We ran r2SCAN+SOC on Zr2SSeTe2 (P3m1, no. 156) (fixed Mo2SSeTe2 cell) and found that its electronic density of states near the Fermi level (within about 0.2 eV) is 0.792 states/eV per atom. We ran SCAN+rVV10 on alpha-Ta2C (+1.6% (11-20) biaxial strain, out-of-plane dimension fixed) and found that its electronic density of states near the Fermi level (within about 0.2 eV) is 0.234 states/eV per atom, its strain-induced change in total energy is 13.93 meV per atom and its average in-plane normal stress (+ tensile, − compressive) is 9.977 GPa. We ran DFT-r2SCAN on BaCu2Al (R-3m, no. 166) (+2.25% axial strain in the [0001] direction) and found that its electronic density of states near the Fermi level (within about 0.2 eV) is 0.467 states/eV per atom, its mean carrier speed at the Fermi energy is 6.220 10⁵ m/s, its strain-induced change in total energy is 2.771 meV per atom and its longitudinal stress in uniaxial tension (+) or compression (−) is 1.795 GPa. When Cu3Au-type ZrPt3 (under biaxial strain of -0.75% in the (001) plane) is calculated with r2SCAN+rVV10, the electronic density of states near the Fermi level (within about 0.2 eV) is 0.139 states/eV per atom, the strain-induced change in total energy is 2.193 meV per atom and the average in-plane normal stress (+ tensile, − compressive) is -2.932 GPa. We ran rev-vdW-DF2 on In4SSeTe4 (Pm, no. 6) and found that its electronic density of states near the Fermi level (within about 0.2 eV) is 0.192 states/eV per atom. When PtZrSe3Te (P3m1, no. 156) is calculated with vdW-DF3-opt2, the electronic density of states near the Fermi level (within about 0.2 eV) is 0.212 states/eV per atom. We ran SCAN on epsilon-Ti2N (P42/mnm, no. 136) (-0.75% axial strain in the [110] direction) and found that its electronic density of states near the Fermi level (within about 0.2 eV) is 0.460 states/eV per atom. We ran DFT-HSE06 on VZr2 (P6/mmm, no. 191) and found that its electronic density of states near the Fermi level (within about 0.2 eV) is 0.498 states/eV per atom, its spin polarisation of the electronic states near the Fermi level is 34.32 %, its Hill shear modulus is 38.25 GPa, its Young's modulus (Voigt–Reuss–Hill average) is 98.99 GPa, its elastic constant C11 is 139.0 GPa and its elastic constant C12 is 32.08 GPa. We ran rSCAN on Sb4AlNAs4 (I-4) (-0.5% uniaxial strain along [110]) and found that its electronic density of states near the Fermi level (within about 0.2 eV) is 0.078 states/eV per atom. We ran MS-PBEl on Ta2V3Fe (R-3m, no. 166) and found that its electronic density of states near the Fermi level (within about 0.2 eV) is 0.833 states/eV per atom. We ran DFT-r2SCAN on Ti5VNiPd (Pmm2, no. 25) (under biaxial strain of +4.5% in the (100) plane) and found that its electronic density of states near the Fermi level (within about 0.2 eV) is 1.099 states/eV per atom, its strain-induced change in total energy is 44.59 meV per atom and its average in-plane normal stress (+ tensile, − compressive) is 9.603 GPa. When Fe2Ni2Al (R-3m, no. 166) is calculated with PBEsol+SOC, the electronic density of states near the Fermi level (within about 0.2 eV) is 1.033 states/eV per atom, the largest local spin magnetic moment μ_spin is 2.454 μ_B and the max. abs. orbital moment on a single atom is 0.052 μ_B. We ran HSE06+D3(BJ) on BiGa3S2Te4 (R3m, no. 160) and found that its electronic density of states near the Fermi level (within about 0.2 eV) is 0.221 states/eV per atom. We ran OFR2 on Ti3TaAl2C2 (P3m1) and found that its electronic density of states near the Fermi level (within about 0.2 eV) is 0.360 states/eV per atom. We ran HSE12s on Ta2Nb7 (C2/m, no. 12) (under biaxial strain of -1% in the (100) plane) and found that its electronic density of states near the Fermi level (within about 0.2 eV) is 1.201 states/eV per atom, its strain-induced change in total energy is 2.071 meV per atom and its average in-plane normal stress (+ tensile, − compressive) is -1.674 GPa. When TaTiGe (P-62m, no. 189) is calculated with DFT-HSE06 (remark: doubtful: the average over energy may be far from the value at the Fermi level itself, and can even change the other way), the electronic density of states near the Fermi level (within about 0.2 eV) is 0.438 states/eV per atom.